Calculated properties

formula & symmetry & case & method & surface energy [J/m²] \\
\hline
(3 1 1) NbRh3 surface & #221 & 7.0 Å thin film & DFT (PBEsol) & 3.12 \\